Formula; Space group; Case; Method; Result; experimental value
BaAuSi; P2₁3, no. 198; (520) face; DFT-r2SCAN; WF 3.02 eV; -
orthorhombic magnesium silicon nitride; Pna2₁, no. 33; -; DFT-HSE06; calculated energy gap 5.53 eV; band gap = 5.6 eV (X-ray emission and absorption)
CuGaCr₄Te₈; F4̄3m, no. 216; -; DFT-r2SCAN; volume 26.2 Å3/atom; -
Sr3CaO4; Pm-3m; -; r2SCANh; low-frequency dielectric constant 32.6; -
TiCo₄Ga₃; R3̄m, no. 166; -; DFT-r2SCAN; volume 12.0 Å3/atom; -
HgZn2Se3; Cc; -; AMSET (r2SCAN's bands fitted to HSE06's, with spin-orbit coupling); "AMSET-calculated hole mobility μh at 300 K 25.8 cm2/V·s; maximum p-type power factor at 300 K from AMSET 18.0 μW/(cm K²); thermoelectric power from AMSET for 10¹⁹ holes/cm³ at 300 K 303 uV/K; dimensionless figure of merit at 300 K, optimized over hole concentration, for an assumed phonon thermal conductivity 0.35; μh (AMSET, 300 K, second-best axis) 23 cm2/V·s; Fröhlich scattering rate for holes in the pristine material at 300 K 97.6 per ps"; -
SrCaTl; Pnma, no. 62; gap: HSE06, wavelength: 365, period: 100, width: 30, height: 150; Meep, on PBEsol; "extinction ratio of the wire-grid polarizer at 365 nm 15.6 dB; optical transmittance of the wire grid at a wavelength of 365 nm 60 %"; -
Mg5Ag3; I4/mcm; -; DFT-r2SCAN; net magnetic moment μ 0.00 μB per atom; -
CaRh2Ge2; I4/mmm; -; phonons alone in r2SCAN, at 300 K; "r2SCAN electron mean free path at 300 K, including any spin-orbit correction 14.4 nm; electron-phonon resistivity ρe-ph at T = 300 K 13.18 μΩ·cm"; -
HfTiZnN; Cmcm; -; DFT-r2SCAN; "hyperbolic bandwidth 0.00 eV; chroma C* 7; L* value 79; a* -4; b* component in CIE L*a*b* color space 6; smallest eigenvalue of the plasma frequency tensor 2.78 eV"; -
ringwoodite (magnesium orthosilicate); -; -; DFT-r2SCAN; "D_calc 3.57 g/cm³; energy above the lowest-energy combination of other phases 55 meV/atom; atomisation energy per atom 5.80 eV/atom"; density = 3.548 g/cm³ (γ-spinel)
Ba₂Rh₂Sn; C2/c, no. 15; -; r2SCAN+rVV10; volume 26.1 Å3/atom; -